Computed values

r²SCAN run on LaCuMnSe3 in #11 finished: bulk over shear modulus = 2.02, longitudinal sound speed = 4.04 km/s, transverse sound speed = 2.21 km/s, mean sound speed = 2.46 km/s, Debye temperature = 259 K, minimum lattice thermal conductivity = 0.59 W/(m K)
r²SCAN run on ThZnAsN in R-3m finished: field gradient Vzz (N) = -0.76 ×10²¹ V/m², field gradient's asymmetry (N) = 0.00, quadrupole coupling size (N) = 0.376 MHz, highest NQR line (N) = 0.282 MHz
r²SCAN run on MgAgAs-type YbPdSb finished: net magnetic moment = 0.16 μB/atom
r²SCAN run on MoRh6Ga in #123 finished: bulk modulus = 266 GPa